DFT results

Q: What does r2SCAN+rVV10 give for Pa-3 SrN2O6(110) on I4/m Ga2Te5(101)?
A: The ideal work of separation (W_sep) is 0.18 J m⁻², the shortest interatomic distance across the interface is 2.17 angstrom and the interface dipole potential step ΔV is -0.46 eV.

Task: estimate the r2SCAN+rVV10 result for tetragonal LaOF (100) deposited on orthorhombic Si2CN4 (100).
Answer: ideal work of separation (W_sep) 1.61 J m⁻², shortest interatomic distance across the interface 1.62 angstrom and interface dipole potential step ΔV -2.58 eV

Task: estimate the r2SCAN+rVV10 result for Pm-3m MgPd(111) on R-3m As(0001).
Answer: ideal work of separation (W_sep) 1.36 J m⁻², shortest interatomic distance across the interface 2.44 angstrom and contact potential difference Φ(MgPd) − Φ(As) 0.02 eV

Task: estimate the r2SCAN+rVV10 result for orthorhombic Ca3Ti2O7 (100) deposited on cubic CuBr (100).
Answer: ideal work of separation (W_sep) 0.86 J m⁻², shortest interatomic distance across the interface 1.85 angstrom and interface dipole potential step ΔV -2.08 eV

Q: What does r2SCAN+rVV10 give for rhombohedral Ba2NF (10-14) deposited on cubic PtP2 (100)?
A: The ideal work of separation (W_sep) is 1.81 J m⁻², the shortest interatomic distance across the interface is 1.67 angstrom and the interface dipole potential step ΔV is -4.22 eV.

Q: What does r2SCAN+rVV10 give for hexagonal V2AlC (0001) deposited on tetragonal InGaAs2 (100) [zincblende (110)] (remark: this method failed a lab check: work of separation)?
A: The ideal work of separation (W_sep) is 3.21 J m⁻².

Q: What does r2SCAN+rVV10 give for cubic Nb3Pt (110) deposited on cubic PbSe (110) (remark: this method failed a lab check: work of separation)?
A: The ideal work of separation (W_sep) is 2.56 J m⁻².

Q: What does r2SCAN+rVV10 give for monoclinic TaTe2 (20-1) deposited on tetragonal Cr5B3 (112)?
A: The ideal work of separation (W_sep) is 2.25 J m⁻², the shortest interatomic distance across the interface is 2.50 angstrom and the contact potential difference Φ(TaTe2) − Φ(Cr5B3) is 1.04 eV.

Task: estimate the r2SCAN+rVV10 result for an Ir (111) coating on wolframite-structured ZnWO4 (010) (remark: this method failed a lab check: a work of adhesion's change between two substrates).
Answer: separation work 1.04 J m⁻², effective work of adhesion min(W_sep, 2γ_metal) 1.04 J m⁻² and θc 130 °

Task: estimate the r2SCAN+rVV10 result for cubic Na (100) deposited on cubic MgO (100) (remark: this method failed a lab check: work of separation).
Answer: ideal work of separation (W_sep) 0.34 J m⁻²

Q: What does r2SCAN+rVV10 give for tetragonal Ca4P2O (001) deposited on orthorhombic BeSiN2 (100)?
A: The ideal work of separation (W_sep) is 2.28 J m⁻², the shortest interatomic distance across the interface is 2.20 angstrom and the interface dipole potential step ΔV is -1.99 eV.

Task: estimate the r2SCAN+rVV10 result for Fm-3m Ag(111) on R3m GeTe(11-20) (remark: this method failed a lab check: work of separation).
Answer: ideal work of separation (W_sep) 1.09 J m⁻²

Task: estimate the r2SCAN+rVV10 result for P4/mmm FePt(101) on P312 SrGeTeO6(11-20) (remark: this method failed a lab check: work of separation).
Answer: ideal work of separation (W_sep) 1.80 J m⁻²

Q: What does r2SCAN+rVV10 give for Pmn21 TaIrTe4(001) on I-42d CuInSe2(101) (remark: this method failed a lab check: work of separation)?
A: The ideal work of separation (W_sep) is 0.27 J m⁻².

Task: estimate the r2SCAN+rVV10 result for Fm-3m Au(110) on Fd-3m MgAl2O4(110) (remark: this method failed a lab check: work of separation).
Answer: ideal work of separation (W_sep) 0.81 J m⁻²

Q: What does r2SCAN+rVV10 give for an In (101) coating on orthorhombic perovskite-structured YAlO3 (100) (remark: this method failed a lab check: a work of adhesion's change between two substrates)?
A: The separation work is 0.75 J m⁻², the effective work of adhesion min(W_sep, 2γ_metal) is 0.75 J m⁻² and the θc is 64 °.